First-principles data

| Crystal | Space group | System | Method | Remark | Formation energy per atom [eV per atom] | experiment |
|---|---|---|---|---|---|---|
| C6H9AlF3NO | P21/c | - | HSE06+D3(BJ) | - | -0.84 | - |
| trigonal Sn3HfS6Te2 | P3m1 | - | LDA | doubtful: it includes the strain energy of another functional's geometry | -0.71 | - |
| rhombohedral NbZnLaPbO6 | R3 | - | WC | doubtful: it includes the strain energy of another functional's geometry | -2.45 | - |
| orthorhombic Ti3TeSe | Cmcm | - | OFR2 | doubtful: it includes the strain energy of another functional's geometry | -0.79 | - |
| monoclinic WPbBa2O6 | C2/m | - | r2SCAN | - | -2.58 | - |
| rhombohedral SnKS2 | R-3m | - | PET-OMAD-S (machine-learned potential) | - | -0.76 | - |
| triclinic Hg3STe2 | P1 | - | r2SCAN+D4 | doubtful: it includes the strain energy of another functional's geometry | -0.16 | - |
| hexagonal GaS | P63/mmc | initially NiAs-type | PET-OMat-S (machine-learned potential) | - | -0.31 | GaS (hexagonal, P63/mmc): formation enthalpy = -209.2 kJ/mol (298 K) |
| tetragonal ZnSc2Sb4 | P-4m2 | - | PET-MAD-S 1.6 (machine-learned potential) | - | -0.57 | - |
| tetragonal Co2NbMoSi4 | P-4m2 | - | RPA@r2SCAN | - | -0.16 | - |
| monoclinic SnSTe | Pm | Pm-ordered, unlike-pair fraction 43% | rev-vdW-DF2 | - | -0.26 | - |
| SrSc2FeO6 | R-3 | - | PBEsol | - | -2.66 | - |
| tetragonal BaLi2SiSe4 | I-42m | - | MACE-MPA-0 (machine-learned potential) | - | -1.23 | - |
| orthorhombic AlPd2Pt | Fmmm | - | PET-MAD-S 1.6 (machine-learned potential) | - | -0.69 | - |
| cubic GaWBa2O6 | Fm-3m | - | r2SCAN | - | -2.64 | - |
| tetragonal CoRu6Si7 | P4/mmm | - | MACE-MPA-0 (machine-learned potential) | - | -0.60 | - |
| rhombohedral AgCo2Sb4 | R-3m | - | LAK | doubtful: it includes the strain energy of another functional's geometry | 0.23 | - |
| tetragonal GaMn2AgTe4 | I-42m | - | r2SCAN | not the ground state; doubtful: it includes the strain energy of another functional's geometry | -0.44 | - |
| tetragonal MgRuBa2N | P4/mmm | - | HSE06 | - | -0.17 | - |
| monoclinic AlGaAsSb | P2/m | - | PBEsol | - | -0.03 | - |
| cubic Zr4B3C | Pm-3m | - | HSE06 | doubtful: it includes the strain energy of another functional's geometry | -0.53 | - |
| RbSrCl3 | P4/mbm | - | r2SCAN | - | -2.57 | - |
| orthorhombic VNb3Y2Ge4 | C222 | - | PBEsol | - | -0.64 | - |
| rhombohedral VTa2HfC3 | R3m | - | r2SCAN | - | -0.70 | - |